Computed values

We ran r2SCAN on vacancy-mediated silver diffusion in NbN in P-6m2 (substitutional on the Nb site, paired with a Nb vacancy, chemical potentials limited by the elemental phases or spontaneous vacancy formation, competing compounds neglected) (remark: this method missed its lab check; diffusion in real samples may be far faster) and found that its activation energy of diffusion with equilibrium vacancies, Nb-rich is 5.86 eV and its activation energy of diffusion with equilibrium vacancies, N-rich is 3.20 eV.